DFT results

olivine-type NaYbGeO4; r2SCAN; computed minimum direct energy gap 0.86 eV; computed band gap including spin-orbit coupling 0.66 eV
Mg5AuZn2 (space group I4/mcm, No. 140); r2SCAN; modulus of rigidity (G) 30.2 GPa; Young's modulus of elasticity 77.1 GPa; Poisson's coefficient ν 0.28; D_calc 4.90 g/cm³; modulus of hydrostatic compression 56.0 GPa; universal elastic anisotropy index 0.88